Calculated properties

r2SCAN+SOC + Boltzmann transport with a constant mean free path gives TaNiTe$_2$ in Pmna (r2SCAN structure, axes c < b < a) (remark: the same calculation in r2SCAN missed its lab check; without dispersion, so weakly bound layers or chains may lie too far apart; so anisotropic that a polycrystal's value can lie far from the mean) an apparent Hall density at T = 295 K based on the magnitude of the average R$_H$ of 2.31 ×10²² cm⁻³ and a Hall mobility at 295 K divided by the mean free path in nm of 0.645 cm²/(V s).

r2SCAN+rVV10 predicts that the reaction InCp → C5H4In* + H* (by C-H scission, with the H going to the surface's N; InCp = (cyclopentadienyl)indium) on bare TiN(100) (1.16 nm² cell) (remark: its electronic state is in doubt) has a d$_{TS}$(H–N) of the bond formed in the reaction of 1.24 Å, a d$_{TS}$(C–H) of the bond cleaved in the reaction of 1.51 Å and a lower bound on the magnitude of the imaginary vibrational frequency at the transition state of 1134 cm⁻¹.

rev-vdW-DF2//r2SCAN+rVV10 gives a neutral Zn atom on Ga's site in H-covered GaN(0001) (H on three top atoms in four, 1.05 nm² cell) (remark: r2SCAN+rVV10 missed its lab check; the polar slab has an unscreened field) a segregation energy from the fifth atomic layer to the top atomic layer (a covered site) (negative if favourable) of 0.22 eV, a segregation energy from the fifth atomic layer to the top atomic layer (a threefold site) (negative if favourable) of -0.51 eV and an energy of segregation to atomic layer 3 from atomic layer 5 (negative values favor segregation) of -0.01 eV.

r2SCAN+rVV10 gives HfF$_4$ on a (2×1)-O overlayer at threefold hollows on W(110), θ_O = 1/2 ML (coverage 0.88 per nm², intact) (remark: not checked against measurements) a binding energy to the surface (negative if bound) of -1.68 eV.

ωB97M-V//r2SCAN+rVV10 with a CCSD(T) cluster correction gives the etch step (*Si)2SiF2 + HF(g) → (*Si)SiF3 + *SiH (HF breaking the Si-Si back bond; once the site has reacted with 1 HF) on (2×1)-reconstructed Si(100) carrying one H on every dimer atom (1.18 nm² cell) (remark: not checked against measurements) a binding energy of the reactant on the surface before reaction (negative if bound) of -0.26 eV and a ΔE$_{rxn}$ (separated reactants → product) of -1.27 eV.

LAK predicts that an O vacancy in a stack of monoclinic HfO2(010) between TiN(001) electrodes with 3.7 more O per nm² (6.7 Å from the electrode's outer plane at interface 2, in the monoclinic HfO2, at a site bonded to 3 Hf, 9.4×10¹³ per cm²) (remark: one site in one model; includes a wider rearrangement of the stack; a lone defect's would differ; not checked against measurements) has a formation energy with the electron reservoir at the electrode Fermi level and O$_2$ molecules as the atomic reservoir of 5.95 eV, an energy of O uptake by the electrode from this site onto an interior N site, the N relocating towards or into the interface (negative when downhill) of 7.22 eV, an energy cost of moving oxygen from this site into an existing nitrogen vacancy in the electrode (negative when favourable) of 1.77 eV and an interface segregation energy of O from this site, nearer interface (negative if favourable) of 3.67 eV.

r2SCAN+rVV10 gives the reaction Si-O + HBr → Si-Br + H-O of one molecule with one Si-O bond in organosilicate glass (SiCOH) with CH2 as a quarter of its bridges (modelled as Si32C16O48H32) (at one 1.62 Å bond picked for a low product, with the attacked Si bonded to 4 O, and the leaving O to 2 Si at an angle of 131° to the bond) (remark: not checked against measurements; the glass is a bond-switching model) an E(pre-reaction complex) − E(empty glass) − E(free molecule) of -0.46 eV.

RPBE on rescaled rev-vdW-DF2 geometries predicts that B_Ni in NiSi$_2$(111) (Si-terminated, site depth 3.8 Å) (remark: the same calculation in rev-vdW-DF2 missed its lab check on pure metals) has an incorporation energy of B in place of Ni (B supplied by gaseous BH$_3$ minus 3/2 H$_2$, removed atom added to the ferromagnetic Ni crystal) of 2.27 eV.